Simulation summary

[r2SCAN+rVV10] A15 Fe in Pm-3n, (001) surface, 7.2 Å film: density of states within about 0.2 eV of the Fermi energy = 0.733 states/eV per atom, degree of spin polarisation around EF = -67.65 %, largest on-site spin moment = 3.099 μ_B